HSE06 on r²SCAN+rVV10 geometries run on a free-standing (001) film of 8 cation layers cut from polar orthorhombic (Pca21) ZrO2, polar axis c, with 2 H2O taken up on each face per 27 Å² cell, faces named by its polarization as cut (remark: not checked against measurements; the film left that phase as it relaxed, and what it became depends on the search; sensitive to the arrangement of H) finished: vacuum level at the polarization's positive face minus that at its negative face = -0.68 eV
r²SCAN ΔSCF on r²SCAN+rVV10 geometries run on amorphous HfO2 bearing 6.7 fluorine atoms per square nanometer, surface O atom (bonded to 3 Hf; 2.7 Å below the surface's top heavy atom; one of 12 alike) (remark: its lab check passed, but had no case like this; one small patch, and a learned potential made the glass; the surface is metastable, as it has a lower form) finished: core-level O 1s binding energy (from the vacuum level, calibrated to one measured line) = 535.73 eV, core-level O 1s binding-energy shift (relative to the substrate's own line) = 0.10 eV, initial-state part of the O 1s shift (relative to the substrate's own line) = 0.05 eV, final-state (screening) part of the O 1s shift (relative to the substrate's own line) = 0.05 eV
r²SCAN+rVV10 run on a-InGaZnO4 slab with 6.9 surface OH per nm², reaction O-H* + Hf(NMe2)4 → O-Hf(NMe2)3* + HNMe2 (Hf(NMe2)4 = tetrakis(dimethylamido)hafnium) at a full inhibitor layer of (dimethylamino)trimethylsilane (bound by SiMe3(NMe2) + H* → SiC3H9* + C2H7N; 3.4 per nm²), A = 1.16 nm² per cell (remark: not checked against measurements; a surface atom is drawn up, over an unknown barrier; an unconfirmed saddle; one patch of a glass that a learned potential made; the slab has a lower form) finished: transition-state energy (relative to the separated reactants) = 1.84 eV, activation barrier (from the adsorbed state) = 2.45 eV, shift of the transition-state energy by the inhibitor (inhibited less uninhibited surface, each at its best site) = 3.82 eV
r²SCAN+rVV10 run on clean Ge(001)-2x1, reaction Ge2H6(g) → Ge2H5* + H* (dissociative adsorption) at neighbouring atoms of two dimers in one row (bare Ge and bare Ge), A = 2.56 nm² per surface cell finished: zero-point correction to the activation barrier (from the adsorbed state) = -0.07 eV, zero-point correction to the transition-state energy (relative to the separated reactants) = -0.07 eV, zero-point correction to the adsorption energy before reaction = 0.00 eV, zero-point correction to the reaction energy (from the separated reactants to the product) = 0.00 eV
r²SCAN+rVV10 run on polar orthorhombic (Pca21) Hf0.5Zr0.5O2 with Y on 6.25% of the cation sites and compensating vacancies on 1.56% of the O sites, (111)-oriented film, ε = 0% (biaxial), one Hf15Zr15Y2O63 special quasirandom structure, monodomain, x1 along the long cell axis, x3 along P referenced to fluorite (remark: not checked against measurements) finished: elastic constant C44 = 87 GPa, elastic constant C55 = 82 GPa, elastic constant C66 = 118 GPa
ωB97M-V//ωB97X-D3(BJ) run on loss of Br⁻ from the loosely bound NClBr⁻ complex to give NCl in the gas phase (remark: not checked against measurements) finished: dissociation energy at 0 K = 0.41 eV
rev-vdW-DF2 run on C in place of one Ni atom in the top plane of the ferromagnetic Ni(100) surface, C moves off-site on relaxation (remark: this method missed its lab check on pure metals) finished: substitution energy (C taken from gaseous CH4 minus 2 H2, Ni returned to ferromagnetic solid Ni) = 1.75 eV, segregation energy (from the like site 5.2 Å deep, negative if this site is favored) = -1.28 eV
r²SCAN+rVV10 run on wurtzite AlN with Mg on 6.25% of the cation sites and W on 2.08% of the cation sites, stress-free, one quasi-random Al44Mg3WN48 cell finished: static permittivity perpendicular to c (at fixed strain) = 8.11, static permittivity along c (at fixed strain) = 9.90
r²SCAN run on Cl substituting for Ru at the Σ3 (112)[1-10] symmetric tilt grain boundary in RuAl with the CsCl structure, one solute per 0.87 nm² of GB, occupying the Ru site that is most compressed (remark: not checked against measurements; the host has moments that may be an artifact) finished: segregation energy from a substitutional site in bulk RuAl (negative if bound) = 0.24 eV
r²SCAN run on bixbyite In2O3 in Ia-3, point defect La_In, C2 site of the In sublattice, no net charge finished: displacement of La from the lattice site = 0.04 Å
r²SCAN run on amorphous In-Ga-Zn oxide (In:Ga:Zn = 3:1:2), O atom (bonded to 2 In and 2 Zn; to 2 In and 1 Zn without the defect; 3.66 Å from the defect) at interstitial H (charge +1; as a hydroxyl; nearest metals Zn at 2.4 Å, In at 2.7 Å, In at 2.7 Å, In at 2.7 Å and Ga at 3.4 Å) (remark: not checked against measurements; a learned potential made the glass; without the cell's charged background, about 0.2 eV higher per unit of positive charge; with the core hole its sign may differ) finished: initial-state O 1s binding-energy shift (relative to its element's mean in the defect-free film) = 0.24 eV, initial-state O 1s binding-energy shift (relative to the same atom without the defect) = 0.20 eV
harmonic transition-state theory on optB88-vdW//rev-vdW-DF2 run on the reaction SiF* → F* + Si* on Si-terminated PtSi(011) (axes b < a < c) (remark: the same calculation in rev-vdW-DF2 missed its lab check on barriers) finished: log10 of the forward rate constant in s⁻¹ (200 °C) = 4.8, log10 of the forward rate constant in s⁻¹ (300 °C) = 6.2, log10 of the forward rate constant in s⁻¹ (400 °C) = 7.2, log10 of the backward rate constant in s⁻¹ (300 °C, per site at unit coverages) = 3.9
PBE0-D3(BJ) run on gaseous In(NMe2)(OH)2 finished: In-N distance (centre to ligand) = 1.988 Å, In-O distance (centre to ligand) = 1.986 Å, intrinsic atomic orbital charge on the central In = 1.29 e, Bader charge on the central In = 1.76 e
r²SCAN+rVV10 run on Cu2O(100) with 5.6 bridging OH/nm² (model of native copper oxide), reaction Ru(EtCp)2 → C14H17Ru* + H* (by C-H scission, and then H2O leaves to the gas; Ru(EtCp)2 = bis(ethylcyclopentadienyl)ruthenium) at a full inhibitor layer of bis(dimethylamino)dimethylsilane (bound by SiMe2(NMe2)2 + H* → SiC4H12N* + C2H7N; 1.4 per nm²), less one molecule per cell,, A = 1.43 nm² per cell finished: reacting H-O distance at the transition state = 1.34 Å, reacting C-Cu distance at the transition state = 1.96 Å, reacting C-H distance at the transition state = 1.36 Å, reacting O-Cu distance at the transition state = 2.67 Å
r²SCAN-D4//ωB97X-D3(BJ) run on gas-phase dissociative electron attachment e⁻ + SiH3(OtBu) → SiH2(OtBu)⁻ + H (remark: not checked against measurements) finished: thermochemical threshold energy at 0 K = 2.62 eV
GGA-PBEsol run on C54 TiSi2 in Fddd, Ga on Si's site (remark: not checked against measurements) finished: lowest principal value of the elastic dipole (positive if it expands the crystal) = 2.5 eV, middle principal value of the elastic dipole (positive if it expands the crystal) = 3.2 eV, highest principal value of the elastic dipole (positive if it expands the crystal) = 4.2 eV
HSE06 on r²SCAN geometries run on non-crystalline In–Ga–Zn oxide with [In]:[Ga]:[Zn] = 1:3:2, Ga atom (with a share of the trapped electrons; neighbours O at 1.88, 1.90 and 1.98 Å; nearest metal Ga at 2.57 Å; 1.41 Å from the defect) at an O vacancy (charge 0; the missing O was bonded to 3 Ga; nearest metals Ga at 1.4 Å, Ga at 1.7 Å, Ga at 1.9 Å, Zn at 3.5 Å and Zn at 3.5 Å) (remark: such values missed their lab check; a learned potential made the glass) finished: quadrupole coupling C_Q of ⁷¹Ga = 24.2 MHz, field-gradient asymmetry η = 0.46
r²SCAN run on monoclinic (P21/c) Hf0.5Zr0.5O2 with Ge on 6.25% of the cation sites, clamped to the polar phase's (111) plane at +1% biaxial strain, in its own lowest orientation, one quasi-random Hf15Zr15Ge2O64 cell (remark: not checked against measurements; the monoclinic phase is strongly distorted) finished: energy relative to the polar Pca21 film = 19.9 meV per formula unit
r²SCAN+rVV10 run on amorphous SiOCN with 11% H (modelled as Si40O40N18C10H14), reaction Si-N + HCl → Si-Cl + H-N of one molecule with one Si-N bond, at one 1.69 Å bond picked for a low transition state, with the attacked Si bonded to 2 O and 2 N, and the leaving N to 1 H and 2 Si at angles of 117° and 135° to the bond, at the transition state (remark: the glass is a bond-switching model; the highest of 2 saddles; the attacked bond doesn't fully break; a higher saddle may lie on the way) finished: imaginary wavenumber with the rest of the glass held still = 113 cm-1, distance from the attacked Si to the leaving N = 1.85 Å, distance from the attacked Si to the molecule's Cl = 2.71 Å, distance from the molecule's Cl to the transferred H = 3.39 Å, distance from the leaving N to the transferred H = 1.03 Å
ωB97M-V//PBE0-D3(BJ) run on gas-phase reaction [B(OMe)3]2 → 2 B(OMe)3 (remark: not checked against measurements; the dimer is a loose pair) finished: dissociation enthalpy at 298 K = 25.1 kJ/mol, Gibbs energy of reaction at 298 K and 1 bar = -25 kJ/mol, Gibbs energy of reaction at 500 K and 1 bar = -62 kJ/mol, Gibbs energy of reaction at 700 K and 1 bar = -99 kJ/mol
ωB97X-D3(BJ) run on gaseous TaCl5(CO)⁺, doublet, cation of: carbonylpentachlorotantalum finished: largest Cl-Ta-Cl angle = 151 degrees
r²SCAN+rVV10 run on free-standing (01-11) film of 6 cation layers cut from hexagonal (P-3m1) La2O3, indexed with a = 3.9 Å, b = 3.9 Å, c = 6.1 Å, (2×1) slab, each surface with 3 adsorbed H2O per 55 Å² (remark: not checked against measurements) finished: mean bond length of O bound to 3 cations (at the surface) = 2.33 Å, mean Bader charge of O bound to 3 cations (at the surface) = -1.35 e, mean bond length of O bound to 4 cations (at the surface) = 2.39 Å, mean Bader charge of O bound to 4 cations (at the surface) = -1.36 e, mean bond length of O bound to 5 cations (at the surface) = 2.59 Å, mean Bader charge of O bound to 5 cations (at the surface) = -1.39 e
HSE06 on r²SCAN geometries run on interstitial Mo in a-SiCN:H with 39 at.% H, lowest-energy site per supercell, averaged over supercells (remark: not checked against measurements; the glass is a bond-switching model) finished: transition level above valence band (+3/+2) = 0.10 eV, transition level above valence band (+2/+1) = 1.03 eV, transition level above valence band (+1/0) = 1.77 eV
DD-RSH-CAM run on 3R-MoS2 in R3m, La on Mo's site (remark: may be too deep; less sure for a partly filled d or f shell; a charge may not be stable; this method missed its lab check) finished: transition level above valence band (-2/-3) = 1.09 eV, transition level below conduction band (-2/-3) = 0.30 eV